DFT results

PET-MAD-S 1.6 (machine-learned potential) run on GeN4Si2 (#6) finished: energy of formation = -0.9 eV per atom
PET-MAD-S 1.6 (machine-learned potential) run on HfN6Ti5 (#12), biaxially strained by +0.8% in the (010) plane finished: volume = 10 Å³ per atom
HSE06@PBE run on MoS7SeW3 (#156), biaxially strained by -1% in the (0001) plane finished: theoretical smallest direct gap = 1.774 eV
MACE-MPA-0 (machine-learned potential) run on W2MoSi6 (C222), +0.8% biaxial strain in the (100) plane finished: energy relative to the unstrained cell = 3.380 meV/atom, mean in-plane stress, positive in tension = 4.966 GPa
PET-OMAD-S (machine-learned potential) run on alpha-gallium oxide finished: lowest optical phonon at the zone centre (negative if imaginary) = 145.6 cm⁻¹
PET-MAD-S 1.6 (machine-learned potential) run on C2Nb2STa2Te (#25) finished: volume = 15 Å³ per atom
GW (G₀W₀@PBE) run on AlIn2P3 (#119) finished: theoretical band gap = 1.8 eV
r2SCAN+rVV10 run on Al2AsB4N5 (#8) (remark: doubtful: the cells may differ in a second way, such as a distortion that only some of them made, so their differences needn't come from the stated change) finished: density = 3.603 g/cm³, mean distance to the nearest neighbour = 1.603 Å, lattice constant a = 11.77 Å, lattice constant b = 2.661 Å, lattice constant c = 8.531 Å, β of the conventional cell = 123.3 °
r²SCAN run on As3GaInSc (#107) finished: density of states within about 0.2 eV of the Fermi level = 0.371 states/eV per atom
LDA run on In4Pd3 (#139) finished: density = 10.43 g/cm³, mean distance to the nearest neighbour = 2.795 Å, lattice constant a = 3.274 Å, lattice constant c = 23.13 Å, mean distance from the Pd site to its 12 nearest neighbours = 2.940 Å
Stillinger-Weber (force field) run on CdSe2Zn (#156), +4.5% [1-100]/[0001] shear strain finished: energy relative to the unstrained cell = 3.889 meV/atom, shear stress = 1.132 GPa
LDA run on sodium lanthanum titanate (NaLaTi2O6) (#121) (remark: doubtful: it includes the strain energy of another functional's geometry) finished: energy of formation = -3.4 eV per atom
GGA-PBEsol run on AlCuPt2 (#119), lattice parameters set to Ag2CuAl values finished: theoretical band gap = 0.0 eV
LDA run on HfZrSe4, sheet, -3% uniaxial strain along a shortest lattice vector finished: electron affinity = 5.4 eV
AM05 run on Mn6ZnGeC2 (P4/mmm), +1.5% uniaxial strain along [001] finished: density of states within about 0.2 eV of the Fermi level = 0.769 states/eV per atom, spin polarisation near the Fermi level = -32.99 %, largest spin moment on one atom = 1.915 μB
GGA-PBEsol run on HfO8Ti2V (#89) finished: density = 6.481 g/cm³, mean distance to the nearest neighbour = 1.912 Å, lattice constant a = 4.921 Å, lattice constant c = 4.796 Å, mean distance from the V site to its 8 nearest neighbours = 2.082 Å
LDA run on Hf3O8Zr (#10) finished: lowest optical phonon at the zone centre (negative if imaginary) = 80.79 cm⁻¹, mean electronic relative permittivity = 4.853, long-wavelength refractive index (mean over directions) = 2.203
GGA-PBEsol run on CsRbScTlCl6 (F-43m) finished: lattice constant a = 10.89 Å, density = 3.499 g/cm³, mean distance to the nearest neighbour = 2.795 Å
AM05 run on AuPt (#166) finished: volume = 16 Å³ per atom
HSE06@PBE run on β-lithium arsenate, biaxially strained by +1.5% in the (001) plane finished: theoretical band gap = 6.0 eV
LDA run on C3PbSi2 (#186) finished: hole mass (harmonic mean over directions) = 0.518 m_e
r²SCAN run on zirconium titanate (ZrTiO4) (#59) finished: mean electron mass = 1.02 electron masses
GGA-PBE run on tin carbide (SnC) (#186), initialized in form 1 of P63mc finished: energy relative to the R3m structure = -1.30 meV/atom
GGA-PBEsol run on HfO6Pb2Ti (#25), uniaxial strain ε = -1% along [010] (remark: doubtful) finished: mean electron mass = 1.00 electron masses